Relaxed structures from a DFT study of these cases:
- a 2-atom Au cluster on bare NiAl(110)
- a single Au adatom on bare NiAl(110)
- a 3-atom Au cluster on bare NiAl(110)
- a 4-atom Au cluster on bare NiAl(110)

They can include metastable forms and reference structures, such as a clean host or a free molecule. Learned potentials proposed many of the starting structures, and made any amorphous part.

A slab (Al32AuNi32), relaxed in r2SCAN+rVV10 with the first 32 atoms held:
65
Lattice="11.4299 0 0 -5.7149 8.0822 0 0 0 24.6" pbc="T T F"
Al 1.429 0 2
Al 4.286 0 2
Al 7.144 0 2
Al 10.001 0 2
Ni 0 2.021 2
Ni 2.858 2.021 2
Ni 5.715 2.021 2
Ni 8.572 2.021 2
Al -1.429 4.041 2
Al 1.429 4.041 2
Al 4.286 4.041 2
Al 7.144 4.041 2
Ni -2.858 6.062 2
Ni 0 6.062 2
Ni 2.858 6.062 2
Ni 5.715 6.062 2
Ni 0 0 4.021
Ni 2.858 0 4.021
Ni 5.715 0 4.021
Ni 8.572 0 4.021
Al -1.429 2.021 4.021
Al 1.429 2.021 4.021
Al 4.286 2.021 4.021
Al 7.144 2.021 4.021
Ni -2.858 4.041 4.021
Ni 0 4.041 4.021
Ni 2.858 4.041 4.021
Ni 5.715 4.041 4.021
Al -4.286 6.062 4.021
Al -1.429 6.062 4.021
Al 1.429 6.062 4.021
Al 4.286 6.062 4.021
Al 1.429 0 6.03
Al 4.248 0.001 6.013
Al 10.04 0 6.012
Ni 0.015 2.036 6.004
Ni 2.842 2.036 6.005
Ni 5.709 2.002 6.044
Ni 8.578 2.002 6.042
Al -1.429 4.041 6.038
Al 4.286 4.041 6.037
Al 7.143 4.024 6.033
Al 1.43 4.059 6.032
Ni -2.873 6.046 6.005
Ni 5.73 6.046 6.005
Ni -0.006 6.081 6.042
Ni 2.863 6.081 6.044
Al 7.144 0 6.073
Ni 0.038 0.001 7.946
Ni 2.82 0 7.946
Ni 8.74 0.002 7.929
Ni 5.721 4.023 7.944
Ni 8.565 4.023 7.942
Ni 0.007 4.059 7.942
Ni 2.852 4.059 7.944
Ni -0.168 8.081 7.929
Al -1.385 2.044 8.136
Al 1.429 2.037 8.144
Al 4.243 2.044 8.137
Al 7.144 2.019 8.139
Al -1.472 6.039 8.136
Al 4.329 6.039 8.137
Al 7.143 6.046 8.144
Al 1.429 6.064 8.139
Au 7.144 0 9.858

A slab (Al32AuNi32), relaxed in RPBE with the first 32 atoms held:
65
Lattice="11.4299 0 0 -5.7149 8.0822 0 0 0 24.6" pbc="T T F"
Al 1.429 0 2
Al 4.286 0 2
Al 7.144 0 2
Al 10.001 0 2
Ni 0 2.021 2
Ni 2.858 2.021 2
Ni 5.715 2.021 2
Ni 8.572 2.021 2
Al -1.429 4.041 2
Al 1.429 4.041 2
Al 4.286 4.041 2
Al 7.144 4.041 2
Ni -2.858 6.062 2
Ni 0 6.062 2
Ni 2.858 6.062 2
Ni 5.715 6.062 2
Ni 0 0 4.021
Ni 2.858 0 4.021
Ni 5.715 0 4.021
Ni 8.572 0 4.021
Al -1.429 2.021 4.021
Al 1.429 2.021 4.021
Al 4.286 2.021 4.021
Al 7.144 2.021 4.021
Ni -2.858 4.041 4.021
Ni 0 4.041 4.021
Ni 2.858 4.041 4.021
Ni 5.715 4.041 4.021
Al -4.286 6.062 4.021
Al -1.429 6.062 4.021
Al 1.429 6.062 4.021
Al 4.286 6.062 4.021
Al 1.429 0 6.112
Al 4.253 0 6.096
Al 7.144 0 6.142
Al 10.034 0 6.096
Ni 0.015 2.035 6.066
Ni 2.843 2.035 6.066
Ni 5.709 2.003 6.111
Ni 8.578 2.003 6.111
Al -1.429 4.041 6.116
Al 4.286 4.041 6.116
Al 7.144 4.023 6.109
Al 1.429 4.06 6.109
Ni -2.872 6.047 6.066
Ni 5.73 6.047 6.066
Ni -0.006 6.08 6.111
Ni 2.863 6.08 6.111
Ni 0.038 0 8.099
Ni 2.82 0 8.099
Ni 5.574 0 8.078
Ni 8.714 0 8.078
Ni 5.724 4.02 8.094
Ni 8.563 4.02 8.094
Ni 0.009 4.063 8.094
Ni 2.848 4.063 8.094
Al -1.385 2.042 8.283
Al 1.429 2.038 8.295
Al 4.243 2.042 8.283
Al 7.144 2.008 8.288
Al -1.472 6.04 8.283
Al 4.33 6.04 8.283
Al 7.144 6.045 8.296
Al 1.429 6.075 8.288
Au 7.144 0 10.126

A slab (Al32Au2Ni32), relaxed in r2SCAN+rVV10 with the first 32 atoms held:
66
Lattice="11.4299 0 0 -5.7149 8.0822 0 0 0 24.6" pbc="T T F"
Al 1.429 0 2
Al 4.286 0 2
Al 7.144 0 2
Al 10.001 0 2
Ni 0 2.021 2
Ni 2.858 2.021 2
Ni 5.715 2.021 2
Ni 8.572 2.021 2
Al -1.429 4.041 2
Al 1.429 4.041 2
Al 4.286 4.041 2
Al 7.144 4.041 2
Ni -2.858 6.062 2
Ni 0 6.062 2
Ni 2.858 6.062 2
Ni 5.715 6.062 2
Ni 0 0 4.021
Ni 2.858 0 4.021
Ni 5.715 0 4.021
Ni 8.572 0 4.021
Al -1.429 2.021 4.021
Al 1.429 2.021 4.021
Al 4.286 2.021 4.021
Al 7.144 2.021 4.021
Ni -2.858 4.041 4.021
Ni 0 4.041 4.021
Ni 2.858 4.041 4.021
Ni 5.715 4.041 4.021
Al -4.286 6.062 4.021
Al -1.429 6.062 4.021
Al 1.429 6.062 4.021
Al 4.286 6.062 4.021
Al 1.457 0 6.014
Al 4.258 0.001 6.014
Al 7.105 0 6.026
Al 10.04 0 6.026
Ni 0.018 2.02 6.032
Ni 2.858 2.043 6.006
Ni 5.697 2.019 6.035
Al -1.431 4.028 6.034
Al 7.144 4.028 6.034
Al 1.431 4.055 6.034
Al 4.286 4.054 6.034
Ni -2.858 6.04 6.006
Ni -0.018 6.063 6.033
Ni 5.733 6.063 6.035
Ni 8.571 1.994 6.065
Ni 2.858 6.089 6.066
Ni 0.138 0.004 7.937
Ni 2.857 0 7.948
Ni 8.573 0.003 7.854
Ni -0.001 4.041 7.944
Ni 5.716 4.041 7.945
Ni 8.572 4.012 7.949
Ni 2.858 4.069 7.949
Ni -0.138 8.08 7.938
Al -1.391 2.038 8.145
Al 1.46 2.048 8.143
Al 4.258 2.048 8.145
Al 7.105 2.039 8.147
Al -4.258 6.035 8.145
Al -1.46 6.034 8.143
Al 1.391 6.043 8.145
Al 4.325 6.042 8.148
Au 1.426 8.078 9.927
Au 4.29 8.064 9.927

A slab (Al32Au2Ni32), relaxed in r2SCAN+rVV10 with the first 32 atoms held:
66
Lattice="11.4299 0 0 -5.7149 8.0822 0 0 0 24.6" pbc="T T F"
Al 1.429 0 2
Al 4.286 0 2
Al 7.144 0 2
Al 10.001 0 2
Ni 0 2.021 2
Ni 2.858 2.021 2
Ni 5.715 2.021 2
Ni 8.572 2.021 2
Al -1.429 4.041 2
Al 1.429 4.041 2
Al 4.286 4.041 2
Al 7.144 4.041 2
Ni -2.858 6.062 2
Ni 0 6.062 2
Ni 2.858 6.062 2
Ni 5.715 6.062 2
Ni 0 0 4.021
Ni 2.858 0 4.021
Ni 5.715 0 4.021
Ni 8.572 0 4.021
Al -1.429 2.021 4.021
Al 1.429 2.021 4.021
Al 4.286 2.021 4.021
Al 7.144 2.021 4.021
Ni -2.858 4.041 4.021
Ni 0 4.041 4.021
Ni 2.858 4.041 4.021
Ni 5.715 4.041 4.021
Al -4.286 6.062 4.021
Al -1.429 6.062 4.021
Al 1.429 6.062 4.021
Al 4.286 6.062 4.021
Al 4.275 -0.001 6.027
Al 7.147 0.023 6.044
Al 10.002 0.007 6.048
Ni 0.027 2.009 6.006
Ni 2.842 2.012 6.002
Ni 5.687 2.039 6.03
Al -1.387 4.046 6.006
Al 1.436 4.05 6.018
Al 4.249 4.051 6.01
Ni -2.86 6.05 6.037
Ni 0.014 6.083 5.995
Ni 2.845 6.089 6.016
Ni 5.713 6.052 6.037
Al -4.281 8.066 6.028
Ni 8.584 2.043 6.066
Al 7.139 4.046 6.068
Ni 5.676 0.014 7.928
Ni -2.69 4.068 7.902
Ni 0.058 4.055 7.932
Ni 2.818 4.051 7.942
Ni 5.546 4.052 7.934
Ni -5.674 8.064 7.939
Ni -2.869 8.062 7.943
Ni 2.863 8.05 7.979
Al -1.333 2.027 8.12
Al 1.445 2.014 8.146
Al 4.229 2.008 8.138
Al 7.069 2.04 8.073
Al -1.391 6.083 8.127
Al 1.419 6.076 8.129
Al 4.258 6.076 8.128
Al 7.142 6.046 8.169
Au 7.187 4.003 9.872
Au 8.538 1.507 10.02

A slab (Al32Au2Ni32), relaxed in r2SCAN+rVV10 with the first 32 atoms held:
66
Lattice="11.4299 0 0 -5.7149 8.0822 0 0 0 24.6" pbc="T T F"
Al 1.429 0 2
Al 4.286 0 2
Al 7.144 0 2
Al 10.001 0 2
Ni 0 2.021 2
Ni 2.858 2.021 2
Ni 5.715 2.021 2
Ni 8.572 2.021 2
Al -1.429 4.041 2
Al 1.429 4.041 2
Al 4.286 4.041 2
Al 7.144 4.041 2
Ni -2.858 6.062 2
Ni 0 6.062 2
Ni 2.858 6.062 2
Ni 5.715 6.062 2
Ni 0 0 4.021
Ni 2.858 0 4.021
Ni 5.715 0 4.021
Ni 8.572 0 4.021
Al -1.429 2.021 4.021
Al 1.429 2.021 4.021
Al 4.286 2.021 4.021
Al 7.144 2.021 4.021
Ni -2.858 4.041 4.021
Ni 0 4.041 4.021
Ni 2.858 4.041 4.021
Ni 5.715 4.041 4.021
Al -4.286 6.062 4.021
Al -1.429 6.062 4.021
Al 1.429 6.062 4.021
Al 4.286 6.062 4.021
Ni 0.001 2.007 6.033
Ni 2.871 2.033 6.003
Ni 5.701 2.033 6.002
Ni 8.572 2.007 6.034
Al -1.429 4.026 6.031
Al 1.43 4.04 6.038
Al 7.142 4.04 6.038
Al 4.286 4.056 6.032
Ni -2.845 6.047 6.004
Ni -0.012 6.047 6.004
Ni 2.858 6.069 6.024
Ni 5.715 6.069 6.023
Al -4.257 8.081 6.011
Al -1.429 8.081 6.028
Al 1.399 8.081 6.011
Al 4.286 8.08 6.065
Ni 2.884 -0.001 7.934
Ni 5.689 -0.001 7.934
Ni 8.44 -0.001 7.92
Ni -0.009 4.022 7.937
Ni 8.582 4.022 7.937
Ni 2.873 4.066 7.939
Ni 5.699 4.066 7.939
Ni -5.583 8.081 7.921
Al 1.467 2.041 8.128
Al 4.286 2.032 8.137
Al 7.104 2.041 8.129
Al -4.255 6.044 8.129
Al -1.428 6.049 8.139
Al 1.397 6.044 8.129
Al 10.002 2.005 8.166
Al 4.287 6.105 8.171
Au 9.999 0.093 9.924
Au 9.95 0.901 12.305

A slab (Al32Au2Ni32), relaxed in RPBE with the first 32 atoms held:
66
Lattice="11.4299 0 0 -5.7149 8.0822 0 0 0 24.6" pbc="T T F"
Al 1.429 0 2
Al 4.286 0 2
Al 7.144 0 2
Al 10.001 0 2
Ni 0 2.021 2
Ni 2.858 2.021 2
Ni 5.715 2.021 2
Ni 8.572 2.021 2
Al -1.429 4.041 2
Al 1.429 4.041 2
Al 4.286 4.041 2
Al 7.144 4.041 2
Ni -2.858 6.062 2
Ni 0 6.062 2
Ni 2.858 6.062 2
Ni 5.715 6.062 2
Ni 0 0 4.021
Ni 2.858 0 4.021
Ni 5.715 0 4.021
Ni 8.572 0 4.021
Al -1.429 2.021 4.021
Al 1.429 2.021 4.021
Al 4.286 2.021 4.021
Al 7.144 2.021 4.021
Ni -2.858 4.041 4.021
Ni 0 4.041 4.021
Ni 2.858 4.041 4.021
Ni 5.715 4.041 4.021
Al -4.286 6.062 4.021
Al -1.429 6.062 4.021
Al 1.429 6.062 4.021
Al 4.286 6.062 4.021
Al 1.455 0 6.094
Al 4.26 0 6.094
Al 7.112 0 6.105
Al 10.033 0 6.105
Ni 0.016 2.019 6.099
Ni 2.858 2.043 6.067
Ni 5.699 2.019 6.1
Ni 8.572 1.994 6.137
Al -1.43 4.027 6.111
Al 7.145 4.027 6.111
Al 1.43 4.055 6.111
Al 4.285 4.055 6.111
Ni -2.858 6.04 6.067
Ni -0.016 6.063 6.099
Ni 2.858 6.088 6.138
Ni 5.731 6.063 6.1
Ni 8.573 0.002 8.022
Ni 0.125 0.002 8.079
Ni 2.857 0 8.098
Ni 5.589 0 8.079
Ni 0 4.041 8.095
Ni 5.715 4.041 8.095
Ni 8.572 4.009 8.099
Ni 2.857 4.073 8.098
Al -1.391 2.031 8.298
Al 1.459 2.047 8.293
Al 4.256 2.047 8.293
Al 7.105 2.031 8.299
Al -4.256 6.036 8.293
Al -1.459 6.035 8.293
Al 4.325 6.05 8.3
Al 1.39 6.051 8.298
Au 1.398 8.078 10.179
Au 4.318 8.067 10.179

A slab (Al32Au2Ni32), relaxed in RPBE with the first 32 atoms held:
66
Lattice="11.4299 0 0 -5.7149 8.0822 0 0 0 24.6" pbc="T T F"
Al 1.429 0 2
Al 4.286 0 2
Al 7.144 0 2
Al 10.001 0 2
Ni 0 2.021 2
Ni 2.858 2.021 2
Ni 5.715 2.021 2
Ni 8.572 2.021 2
Al -1.429 4.041 2
Al 1.429 4.041 2
Al 4.286 4.041 2
Al 7.144 4.041 2
Ni -2.858 6.062 2
Ni 0 6.062 2
Ni 2.858 6.062 2
Ni 5.715 6.062 2
Ni 0 0 4.021
Ni 2.858 0 4.021
Ni 5.715 0 4.021
Ni 8.572 0 4.021
Al -1.429 2.021 4.021
Al 1.429 2.021 4.021
Al 4.286 2.021 4.021
Al 7.144 2.021 4.021
Ni -2.858 4.041 4.021
Ni 0 4.041 4.021
Ni 2.858 4.041 4.021
Ni 5.715 4.041 4.021
Al -4.286 6.062 4.021
Al -1.429 6.062 4.021
Al 1.429 6.062 4.021
Al 4.286 6.062 4.021
Al 1.451 -0.001 6.098
Al 4.286 -0.001 6.11
Al 7.122 -0.001 6.098
Ni -0.001 2.01 6.101
Ni 2.869 2.031 6.069
Ni 5.704 2.031 6.069
Ni 8.574 2.01 6.101
Al -1.429 4.027 6.113
Al 1.429 4.04 6.121
Al 7.143 4.04 6.121
Al 4.286 4.054 6.113
Ni -2.846 6.049 6.07
Ni -0.011 6.049 6.069
Ni 2.858 6.071 6.098
Ni 5.714 6.071 6.098
Al 4.286 8.081 6.13
Ni -0.014 4.017 8.094
Ni 8.586 4.018 8.095
Ni 2.873 4.064 8.096
Ni 5.699 4.064 8.096
Ni -5.623 8.079 8.074
Ni -2.834 8.081 8.088
Ni -0.023 8.081 8.088
Ni 2.766 8.079 8.075
Al 1.462 2.036 8.281
Al 4.286 2.031 8.297
Al 7.111 2.036 8.282
Al -4.254 6.045 8.283
Al -1.429 6.049 8.297
Al 1.397 6.045 8.283
Al 4.286 6.097 8.346
Al 10.001 1.99 8.35
Au 10.003 0.049 10.219
Au 10.011 0.27 12.783

A slab (Al32Au3Ni32), relaxed in r2SCAN+rVV10 with the first 32 atoms held:
67
Lattice="11.4299 0 0 -5.7149 8.0822 0 0 0 24.6" pbc="T T F"
Al 1.429 0 2
Al 4.286 0 2
Al 7.144 0 2
Al 10.001 0 2
Ni 0 2.021 2
Ni 2.858 2.021 2
Ni 5.715 2.021 2
Ni 8.572 2.021 2
Al -1.429 4.041 2
Al 1.429 4.041 2
Al 4.286 4.041 2
Al 7.144 4.041 2
Ni -2.858 6.062 2
Ni 0 6.062 2
Ni 2.858 6.062 2
Ni 5.715 6.062 2
Ni 0 0 4.021
Ni 2.858 0 4.021
Ni 5.715 0 4.021
Ni 8.572 0 4.021
Al -1.429 2.021 4.021
Al 1.429 2.021 4.021
Al 4.286 2.021 4.021
Al 7.144 2.021 4.021
Ni -2.858 4.041 4.021
Ni 0 4.041 4.021
Ni 2.858 4.041 4.021
Ni 5.715 4.041 4.021
Al -4.286 6.062 4.021
Al -1.429 6.062 4.021
Al 1.429 6.062 4.021
Al 4.286 6.062 4.021
Ni -0.032 2.015 6.027
Ni 5.747 2.015 6.027
Ni 8.573 2.034 6.003
Al 1.433 4.019 6.045
Al 4.282 4.018 6.045
Al -1.436 4.05 6.028
Al 7.151 4.051 6.028
Ni 2.857 6.026 6.016
Ni 0.015 6.051 6.029
Ni 5.7 6.051 6.029
Al -4.331 8.073 6.021
Al -1.384 8.074 6.02
Al 1.458 8.072 6.009
Al 4.256 8.072 6.009
Ni 2.857 1.985 6.085
Ni -2.857 6.074 6.054
Ni -2.857 8.035 7.823
Ni -0.036 4.036 7.936
Ni 5.75 4.036 7.935
Ni -2.857 4.065 7.949
Ni 0.144 8.067 7.934
Ni 2.857 8.07 7.942
Ni 5.571 8.067 7.934
Ni 2.857 4.058 7.989
Al 1.344 2.011 8.102
Al 4.371 2.011 8.101
Al 7.184 2.032 8.145
Al 9.961 2.032 8.145
Al 1.447 6.038 8.134
Al 4.268 6.038 8.134
Al -1.39 6.048 8.171
Al 7.106 6.048 8.17
Au 1.429 0.01 9.931
Au 4.284 0.008 9.932
Au 2.858 2.532 10.059

A slab (Al32Au3Ni32), relaxed in r2SCAN+rVV10 with the first 32 atoms held:
67
Lattice="11.4299 0 0 -5.7149 8.0822 0 0 0 24.6" pbc="T T F"
Al 1.429 0 2
Al 4.286 0 2
Al 7.144 0 2
Al 10.001 0 2
Ni 0 2.021 2
Ni 2.858 2.021 2
Ni 5.715 2.021 2
Ni 8.572 2.021 2
Al -1.429 4.041 2
Al 1.429 4.041 2
Al 4.286 4.041 2
Al 7.144 4.041 2
Ni -2.858 6.062 2
Ni 0 6.062 2
Ni 2.858 6.062 2
Ni 5.715 6.062 2
Ni 0 0 4.021
Ni 2.858 0 4.021
Ni 5.715 0 4.021
Ni 8.572 0 4.021
Al -1.429 2.021 4.021
Al 1.429 2.021 4.021
Al 4.286 2.021 4.021
Al 7.144 2.021 4.021
Ni -2.858 4.041 4.021
Ni 0 4.041 4.021
Ni 2.858 4.041 4.021
Ni 5.715 4.041 4.021
Al -4.286 6.062 4.021
Al -1.429 6.062 4.021
Al 1.429 6.062 4.021
Al 4.286 6.062 4.021
Al 1.429 0 6.002
Al 4.26 0 6.029
Al 7.144 0 5.981
Al 10.027 0 6.028
Ni 0.001 2.026 6.03
Ni 2.856 2.026 6.031
Al -1.429 4.041 6.027
Al 4.286 4.041 6.027
Al 7.144 4.033 6.034
Al 1.429 4.05 6.033
Ni -2.859 6.057 6.031
Ni 5.716 6.057 6.03
Ni 5.702 2.01 6.055
Ni 8.585 2.01 6.055
Ni -0.012 6.073 6.054
Ni 2.87 6.073 6.055
Ni 0.091 0.001 7.936
Ni 2.765 0 7.936
Ni 5.748 0 7.867
Ni 8.54 0 7.867
Ni -2.849 4.032 7.947
Ni 5.707 4.032 7.947
Ni -0.008 4.051 7.947
Ni 2.865 4.051 7.947
Al -1.4 2.043 8.147
Al 4.258 2.043 8.147
Al 1.429 2.053 8.143
Al 7.144 2.067 8.141
Al -1.457 6.04 8.146
Al 1.429 6.016 8.141
Al 4.315 6.04 8.147
Al 7.144 6.03 8.143
Au 4.33 0.005 9.934
Au 9.958 0 9.934
Au 7.144 0.003 10.021

A slab (Al32Au3Ni32), relaxed in r2SCAN+rVV10 with the first 32 atoms held:
67
Lattice="11.4299 0 0 -5.7149 8.0822 0 0 0 24.6" pbc="T T F"
Al 1.429 0 2
Al 4.286 0 2
Al 7.144 0 2
Al 10.001 0 2
Ni 0 2.021 2
Ni 2.858 2.021 2
Ni 5.715 2.021 2
Ni 8.572 2.021 2
Al -1.429 4.041 2
Al 1.429 4.041 2
Al 4.286 4.041 2
Al 7.144 4.041 2
Ni -2.858 6.062 2
Ni 0 6.062 2
Ni 2.858 6.062 2
Ni 5.715 6.062 2
Ni 0 0 4.021
Ni 2.858 0 4.021
Ni 5.715 0 4.021
Ni 8.572 0 4.021
Al -1.429 2.021 4.021
Al 1.429 2.021 4.021
Al 4.286 2.021 4.021
Al 7.144 2.021 4.021
Ni -2.858 4.041 4.021
Ni 0 4.041 4.021
Ni 2.858 4.041 4.021
Ni 5.715 4.041 4.021
Al -4.286 6.062 4.021
Al -1.429 6.062 4.021
Al 1.429 6.062 4.021
Al 4.286 6.062 4.021
Ni 0.027 2.021 6
Ni 2.83 2.021 6
Al -1.395 4.044 6.016
Al 4.252 4.045 6.014
Al 1.429 4.057 6.027
Ni -2.873 6.036 6.033
Ni 5.731 6.036 6.034
Ni 0.016 6.088 6.032
Ni 2.842 6.088 6.034
Al -4.286 8.067 6.027
Al -1.462 8.08 6.016
Al 4.32 8.079 6.014
Al 7.144 0.015 6.053
Ni 5.697 2.021 6.06
Ni 8.591 2.021 6.061
Al 7.143 4.027 6.053
Ni 5.588 0.012 7.921
Ni 8.702 0.014 7.918
Ni -2.73 4.03 7.921
Ni 5.585 4.028 7.918
Ni 0.046 4.069 7.945
Ni 2.812 4.067 7.945
Ni -5.67 8.057 7.945
Ni -2.904 8.055 7.945
Al -1.35 2.021 8.134
Al 4.207 2.021 8.134
Al 7.144 2.021 8.11
Al -1.429 6.062 8.128
Al 4.286 6.062 8.13
Al 1.429 2.021 8.151
Al 7.141 6.001 8.206
Al 1.431 6.124 8.205
Au 7.149 0.168 9.925
Au 7.138 3.877 9.925
Au 7.144 2.023 11.781

A slab (Al32Au3Ni32), relaxed in r2SCAN+rVV10 with the first 32 atoms held:
67
Lattice="11.4299 0 0 -5.7149 8.0822 0 0 0 24.6" pbc="T T F"
Al 1.429 0 2
Al 4.286 0 2
Al 7.144 0 2
Al 10.001 0 2
Ni 0 2.021 2
Ni 2.858 2.021 2
Ni 5.715 2.021 2
Ni 8.572 2.021 2
Al -1.429 4.041 2
Al 1.429 4.041 2
Al 4.286 4.041 2
Al 7.144 4.041 2
Ni -2.858 6.062 2
Ni 0 6.062 2
Ni 2.858 6.062 2
Ni 5.715 6.062 2
Ni 0 0 4.021
Ni 2.858 0 4.021
Ni 5.715 0 4.021
Ni 8.572 0 4.021
Al -1.429 2.021 4.021
Al 1.429 2.021 4.021
Al 4.286 2.021 4.021
Al 7.144 2.021 4.021
Ni -2.858 4.041 4.021
Ni 0 4.041 4.021
Ni 2.858 4.041 4.021
Ni 5.715 4.041 4.021
Al -4.286 6.062 4.021
Al -1.429 6.062 4.021
Al 1.429 6.062 4.021
Al 4.286 6.062 4.021
Al 1.452 0 6.017
Al 4.263 0 6.017
Al 7.103 0 6.023
Al 10.041 0 6.023
Ni 0.017 2.022 6.03
Ni 2.858 2.043 6.006
Ni 5.698 2.022 6.03
Al -1.431 4.027 6.037
Al 7.145 4.027 6.037
Al 1.431 4.056 6.037
Al 4.285 4.055 6.037
Ni -2.858 6.04 6.006
Ni -0.017 6.061 6.03
Ni 5.731 6.061 6.03
Ni 8.572 1.997 6.053
Ni 2.858 6.085 6.054
Ni 8.573 0.001 7.841
Ni 0.113 0.001 7.945
Ni 2.858 0 7.939
Ni 5.601 0 7.945
Ni 0 4.041 7.944
Ni 5.715 4.041 7.943
Ni 8.572 4.002 7.949
Ni 2.858 4.08 7.949
Al 1.457 2.045 8.142
Al 4.26 2.045 8.143
Al -4.26 6.038 8.143
Al -1.457 6.038 8.142
Al -1.388 2.014 8.162
Al 7.102 2.015 8.164
Al 1.388 6.068 8.162
Al 4.328 6.067 8.164
Au 1.392 8.08 9.966
Au 4.323 8.075 9.966
Au 2.857 8.071 12.143

A slab (Al32Au3Ni32), relaxed in RPBE with the first 32 atoms held:
67
Lattice="11.4299 0 0 -5.7149 8.0822 0 0 0 24.6" pbc="T T F"
Al 1.429 0 2
Al 4.286 0 2
Al 7.144 0 2
Al 10.001 0 2
Ni 0 2.021 2
Ni 2.858 2.021 2
Ni 5.715 2.021 2
Ni 8.572 2.021 2
Al -1.429 4.041 2
Al 1.429 4.041 2
Al 4.286 4.041 2
Al 7.144 4.041 2
Ni -2.858 6.062 2
Ni 0 6.062 2
Ni 2.858 6.062 2
Ni 5.715 6.062 2
Ni 0 0 4.021
Ni 2.858 0 4.021
Ni 5.715 0 4.021
Ni 8.572 0 4.021
Al -1.429 2.021 4.021
Al 1.429 2.021 4.021
Al 4.286 2.021 4.021
Al 7.144 2.021 4.021
Ni -2.858 4.041 4.021
Ni 0 4.041 4.021
Ni 2.858 4.041 4.021
Ni 5.715 4.041 4.021
Al -4.286 6.062 4.021
Al -1.429 6.062 4.021
Al 1.429 6.062 4.021
Al 4.286 6.062 4.021
Ni -0.025 2.012 6.1
Ni 5.74 2.012 6.1
Ni 8.572 2.031 6.066
Al -1.435 4.047 6.105
Al 1.433 4.016 6.12
Al 4.282 4.016 6.121
Al 7.15 4.048 6.105
Ni 2.857 6.026 6.079
Ni -2.857 6.072 6.127
Ni 0.013 6.051 6.097
Ni 5.702 6.051 6.097
Al -4.322 8.073 6.095
Al -1.393 8.073 6.096
Al 1.455 8.071 6.087
Al 4.26 8.071 6.087
Ni 2.858 1.986 6.176
Ni -2.857 8.036 7.982
Ni -0.032 4.031 8.083
Ni 2.857 4.046 8.133
Ni 5.747 4.031 8.083
Ni -2.857 4.062 8.097
Ni 0.127 8.065 8.074
Ni 2.857 8.065 8.09
Ni 5.588 8.065 8.074
Al 1.355 2.004 8.283
Al 4.36 2.004 8.283
Al 7.183 2.028 8.298
Al 9.962 2.028 8.298
Al -1.392 6.045 8.329
Al 1.447 6.033 8.284
Al 4.268 6.033 8.284
Al 7.107 6.045 8.328
Au -4.313 8.06 10.181
Au -1.402 8.059 10.181
Au 2.858 2.581 10.323

A slab (Al32Au3Ni32), relaxed in RPBE with the first 32 atoms held:
67
Lattice="11.4299 0 0 -5.7149 8.0822 0 0 0 24.6" pbc="T T F"
Al 1.429 0 2
Al 4.286 0 2
Al 7.144 0 2
Al 10.001 0 2
Ni 0 2.021 2
Ni 2.858 2.021 2
Ni 5.715 2.021 2
Ni 8.572 2.021 2
Al -1.429 4.041 2
Al 1.429 4.041 2
Al 4.286 4.041 2
Al 7.144 4.041 2
Ni -2.858 6.062 2
Ni 0 6.062 2
Ni 2.858 6.062 2
Ni 5.715 6.062 2
Ni 0 0 4.021
Ni 2.858 0 4.021
Ni 5.715 0 4.021
Ni 8.572 0 4.021
Al -1.429 2.021 4.021
Al 1.429 2.021 4.021
Al 4.286 2.021 4.021
Al 7.144 2.021 4.021
Ni -2.858 4.041 4.021
Ni 0 4.041 4.021
Ni 2.858 4.041 4.021
Ni 5.715 4.041 4.021
Al -4.286 6.062 4.021
Al -1.429 6.062 4.021
Al 1.429 6.062 4.021
Al 4.286 6.062 4.021
Al 7.144 0.017 6.118
Ni 0.025 2.021 6.061
Ni 2.833 2.021 6.061
Ni 5.699 2.021 6.13
Ni 8.589 2.021 6.13
Al -1.401 4.045 6.095
Al 4.258 4.044 6.095
Al 7.144 4.025 6.118
Al 1.429 4.056 6.105
Ni -2.873 6.036 6.105
Ni 5.73 6.036 6.105
Ni 0.016 6.088 6.105
Ni 2.842 6.088 6.105
Al -4.286 8.068 6.104
Al -1.457 8.079 6.095
Al 4.314 8.08 6.095
Ni 5.615 0.014 8.062
Ni 8.672 0.013 8.063
Ni -2.757 4.028 8.062
Ni 5.615 4.029 8.063
Ni 0.046 4.07 8.094
Ni 2.811 4.07 8.094
Ni -5.669 8.054 8.094
Ni -2.904 8.054 8.094
Al -1.354 2.021 8.272
Al 1.429 2.021 8.299
Al 4.212 2.021 8.272
Al 7.144 2.021 8.259
Al -1.429 6.062 8.276
Al 4.286 6.062 8.276
Al 7.144 6.001 8.38
Al 1.428 6.123 8.38
Au 7.143 0.202 10.192
Au 7.145 3.841 10.192
Au 7.144 2.022 12.183
